According to GGA-PBEsol, α-cristobalite SiO₂ (P = 8 GPa) has a lattice constant a of 4.627 Å, a lattice constant c of 6.191 Å, a density of 3.011 g/cm³, a mean distance to the nearest neighbour of 1.617 Å, a shortest distance from O to its first shell of neighbours of 1.617 Å and a longest distance from O to its first shell of neighbours of 1.622 Å. Experimentally, SiO2 (low cristobalite, P41212) at ambient pressure has a density of 2.3 g/cm³ (296 K). Experimentally, SiO2 (low-cristobalite, P41212) at ambient pressure has a = 4.97, c = 6.94 Å.

According to LDA, zincblende ZnO (remark: doubtful: it includes the strain energy of another functional's geometry) has an energy relative to the wurtzite structure of 6.48 meV/atom.